First-principles data

[ωB97M-V/C-PCM//B3LYP-D4] the aqueous cleavage of the Si-N bond of SiF3-N(SiH3)2 (a cluster model of silicon nitride) by H3PO4, 1 further explicit water, etchant at 1 mol/L, associative path (remark: this method missed its lab check; the change with temperature is unreliable; ωB97M-V's Si-N barriers are far below those from measured etch rates): log10 of the Eyring rate per bond in s⁻¹ (80 °C, 1 mol/L of etchant) = 4.2, log10 of the Eyring rate per bond in s⁻¹ (160 °C, 1 mol/L of etchant) = 3.8
[r2SCAN meta-GGA] m-HfO₂, complex formed by interstitial N and a Nb-for-Hf substitution, lowest formation energy configuration for each q (remark: not checked against measurements): lowest principal value of the elastic dipole (positive if it expands the crystal) (charge 0) = -2.6 eV, middle principal value of the elastic dipole (positive if it expands the crystal) (charge 0) = 4.4 eV, highest principal value of the elastic dipole (positive if it expands the crystal) (charge 0) = 10.4 eV
[HSE06 ΔSCF on r2SCAN+rVV10 geometries] hydroxylated (0001) slab of hexagonal La₂O₃ (OH coverage: 10.0 nm⁻²), surface O atom (bonded to 2 H and La; donating an H bond to O; 0.1 Å above the adsorbate-free surface's top heavy atom) beside intact adsorbed acetylacetone (enol), adsorbed at an areal density of 0.83/nm² (remark: its lab check passed, but had no case like this; one of several forms of this termination; the surface is metastable, as it has a lower form; at best metastable, as a reacted form is lower; a bond of the surface opens; a little less sure, as it converged slowly): core-level O 1s binding energy (from the vacuum level of the adsorbate-free surface, calibrated to one measured line) = 536.95 eV
[r2SCAN meta-GGA] aluminum (110) (clean starting surface, added bromine coverage 1.1 nm⁻²), recoil ejection of Br from the surface, Br recoil perpendicular to and away from the surface, outermost site, 1 Br–Al surface bond, cell area 0.90 nm², 0 K: length of its Br-Al bond to the surface (before the kick) = 2.32 Å, Bader charge of the kicked Br (before the kick) = -0.79 e, mean Bader charge of the Al bonded to it (before the kick) = 0.64 e
[HSE06 on r2SCAN geometries] amorphous In-Ga-Zn oxide (In:Ga:Zn = 2:3:1), In atom (bonded to 5 O; 3.05 Å from the defect) at an O vacancy with one H 2.9 Å away (charge -1; as H on metal; the missing O was bonded to 1 In and 2 Ga; the metals nearest to the vacant site are Ga at 1.4 Å, Ga at 1.6 Å, In at 2.2 Å, Ga at 2.8 Å and Ga at 3.5 Å) (remark: such values missed their lab check, which had only other elements; a learned potential made the glass; metals trap two of the electrons, and in HSE06 such forms are almost never as stable as charge +1; the sign means little, as η is near 1): quadrupole coupling C_Q of ¹¹⁵In = -159 MHz
[transition-state theory with Eckart tunneling on ωB97M-V//ωB97X-D3(BJ)] abstraction reaction HfF₄ + SiCl₃ → HfF₃ + SiCl₃F in the gas phase (remark: not checked against measurements; part of the path wasn't followed, so the barrier may be higher; strong spin-orbit coupling is left out): log10 of the reaction probability per collision (100 °C, high-pressure limit) = -6.9, log10 of the reaction probability per collision (200 °C, high-pressure limit) = -6.6, log10 of the reaction probability per collision (300 °C, high-pressure limit) = -6.3, log10 of the reaction probability per collision (400 °C, high-pressure limit) = -6.1
[r2SCAN meta-GGA] O_i in a-Ga-Zn-O (Ga:Zn = 1:2), site stable as a peroxide at charge 0, O coordinated by Ga (1.94 Å) and Ga (1.94 Å), its partner O by Zn (2.05 Å) and Zn (2.06 Å) (remark: a learned potential made the glass; not checked against measurements, and a related check on crystals missed; a single hole may be bound too weakly; one site in one model; a lower form exists; includes a lasting rearrangement of the glass): transition level below conduction band (-1/-2) = 1.04 eV, transition level above valence band (-1/-2) = 0.54 eV
[r2SCAN meta-GGA] amorphous In-Zn oxide (In:Zn = 5:1), 11 non-hydroxyl O atoms (those within 4 Å of the defect) at interstitial H (charge -1; as a hydroxyl; nearest metals In at 2.6 Å, In at 3.0 Å, In at 3.0 Å, In at 3.3 Å and In at 3.3 Å) (remark: not checked against measurements; a learned potential made the glass; the structure isn't a minimum in HSE06; it may ionize in a larger cell; metals trap two of the electrons, and in HSE06 such forms are almost never as stable as charge +1; includes a lasting rearrangement of the glass; without the cell's charged background, about 0.2 eV higher per unit of positive charge): mean initial-state O 1s binding-energy shift (relative to the same atoms without the defect) = 0.28 eV